When Ni4TiGeO8 (F-43m) is calculated with r2SCANh, the computed direct band gap is 3.86 eV, the theoretical density is 5.70 g/cm^3 and the energy above the convex hull of competing phases is 1 meV atom⁻¹. We ran r2SCAN+rVV10 on Sb2Se2S (R-3m) and found that its net magnetization is 0.0 μB per atom. We ran r²SCAN on the ThHg2Sn(100) surface (Fm-3m) and found that its γ_surf is 0.6 J/m2. We ran r²SCAN on Sc3Sb2S (P-3m1) and found that its V/N is 23 Å³/atom. When NaSCN (Pnma) is calculated with diffusion Monte Carlo on cohesion (with LDA's fixed nodes), the cohesive energy E_coh from diffusion quantum Monte Carlo is 4.55 eV atom⁻¹. We ran r²SCAN on MnPd15Sn4 (P4/mmm) (remark: the magnetic order is undecided) and found that its net magnetization is 0.2 μB per atom. When AgZn2AlO4 (I-42m) is calculated with r²SCAN, the net magnetization is 0.0 μB per atom. We ran r2SCAN+U on V3MoO6 (R-3) and found that its compression modulus is 218 GPa. When CuMg2GaS4 (I-42m) is calculated with r2SCAN+rVV10, the E_f is -1.2 eV atom⁻¹. We ran r2SCAN+rVV10 on the (20-1) surface of CuBeGaSe3 (Cm) and found that its γ_surf is 0.7 J/m2. We ran r²SCAN on LaNi2Al3 (Cmcm) and found that its net magnetization is 0.0 μB per atom. When chalcopyrite CaGeN2 is calculated with the RPA on a second structure type (on r2SCAN's orbitals), the RPA total energy of the α-NaFeO2-type polymorph relative to this structure is 299 meV atom⁻¹ and the absolute RPA energy difference from the α-NaFeO2-type structure is 299 meV atom⁻¹. When AgBC4N4 (P-43m) is calculated with r²SCAN, the E_f is 0.3 eV atom⁻¹. When CdAsP (I2_12_12_1) is calculated with r²SCAN, the net magnetization is 0.0 μB per atom. When LuMo6S8 (R-3) is calculated with PBEsol with the coupling to phonons, the Sommerfeld coefficient is 22.56 mJ/(mol K²). We ran r²SCAN on MnFe4Ga (P-1) and found that its net magnetization is 2.3 μB per atom. When Sr2Pb3O8 (C2/m) is calculated with r²SCAN, the E_f is -1.7 eV atom⁻¹. We ran G0W0 with spin-orbit coupling on tetragonal Ruddlesden-Popper Sr3Hf2O7 and found that its computed energy band gap is 5.9 eV. We ran r²SCAN on GdGaSn2 (P4/mmm) and found that its theoretical density is 8.06 g/cm^3, its energy above the convex hull of competing phases is 53 meV atom⁻¹, its cohesion energy is 3.80 eV atom⁻¹ and its Fermi-level density of states is 0.35 per eV per atom. When ordered Sr0.5Ca0.5O2 (C2/m) is calculated with HSE, the computed direct band gap is 4.87 eV. We ran r²SCAN on BaThN2 (R-3m) and found that its net magnetization is 0.0 μB per atom. We ran r2SCAN+U on GaCrTeO6 (P4_2nm) and found that its E_f is -1.8 eV atom⁻¹. When the (110) surface of MgScCrS4 (Imma) is calculated with r²SCAN, the ionization energy is 5.7 eV. When Al2Ti7O15 (C2/m) is calculated with r²SCAN, the shear modulus of elasticity is 95 GPa and the elastic modulus is 249 GPa.